First-principles data

DFT-PBEsol predicts that rhombohedral Lu2AlGaO6 (space group #146) has a hole conductivity effective mass (directional harmonic mean) of 2.207 m₀ and a mixing enthalpy with respect to R3c LuAlO3 and R3c LuGaO3 of 13.02 meV atom⁻¹.
DFT (LDA) predicts that a (110)-oriented surface of tetragonal IrMn (space group #123) (t_film = 3.7 Å) has a work function of 5.37 eV.
DFT-PBE gives IrCoAl2 (space group P4/mmm) an average DOS within approximately ±0.2 eV of the Fermi level of 0.250 states/eV per atom, an average Fermi velocity of 4.944 10⁵ m/s, a spin polarization ratio near the Fermi energy of 32.32 % and a largest local magnetic moment (spin contribution) of 0.349 Bohr magnetons.
PET-MAD-S 1.6 (machine-learned potential) gives rhombohedral NaScNCl (space group #160) a polycrystalline shear modulus in the Voigt-Reuss-Hill approximation of 48.29 GPa, a VRH-averaged elastic modulus E of 117.2 GPa, a VRH Poisson's ratio of 0.213, a longitudinal sound speed in the polycrystalline material of 6.583 km s⁻¹, a polycrystalline shear wave velocity of 3.973 km s⁻¹ and an elastic Debye temperature θD of 519.7 K.
DFT (LDA) gives a (110)-oriented surface of cubic CsKO (space group #216) (t_film = 7.0 Å) an IP of 2.58 eV.
DFT-HSE06 gives a (001)-oriented surface of diamond cubic silicon (space group #227) (6.8 Å slab, dangling bonds saturated with H) an IP of 5.75 eV.
DFT-r2SCAN predicts that a (11-20)-oriented surface of trigonal Cd2HgSeTe2 (space group #156) (t_film = 9.0 Å) has an IP of 5.48 eV.
MACE-MPA-0 (machine-learned potential) predicts that cubic La4AsN3 (space group #221) has a bulk elastic modulus of 96 GPa.